Crystal; Case; Functional; Φ (with adsorbate) [eV]
clean Ru(0001); intact adsorbed Hf(NMe2)4, adsorbed at a surface density of 0.99 × 10¹⁴ per cm²; r2SCAN on r2SCAN+rVV10 geometries; 3.18